| compound | space group | functional | remark | result |
|---|---|---|---|---|
| VFe2PdPt5 | Fmm2 | r2SCAN | doubtful | average nearest-neighbor distance around Pt (CN = 12) 2.759 Å |
| Ru5Ni2Pt | Cm, no. 8 | r2SCAN | - | average nearest-neighbor distance around Pt (CN = 12) 2.657 Å; average nearest-neighbor distance around Ni (CN = 12) 2.642 Å |